Simulation summary

Compound; Symmetry; Method; Net moment [μB/atom]
Cu6IrO8Cl; Fm-3m, No. 225; r²SCAN; 0.0
CrTiO4; I4_1/a, No. 88; r²SCAN+U; 0.3
LiCaN; P4/nmm, No. 129; r²SCAN; 0.0
Li2MnCl5; C2/m; r²SCAN+U+rVV10; 0.0